DFT results

When Cr4F11 [C2/c, #15] is calculated with r²SCAN+U, the theoretical density is 3.43 g/cc and the energy relative to competing phases is 42 meV atom⁻¹.
When Na3Fe2O2S2 [C2/c, #15] is calculated with DFT-r2SCAN, the largest atomic magnetic moment is 3.29 Bohr magnetons, the magnetic polarization J is 0.00 T and the energy by which FM order is favored over the best competing order is -189 meV per magnetic atom.